Crystal; Symmetry; Method; Remark; Energy of mixing from CuS2 and CuSe2 in the Pnnm structure [meV/atom]
CuSeS; No. 31; r2SCAN meta-GGA; doubtful: it includes the strain energy of another functional's geometry; 15.01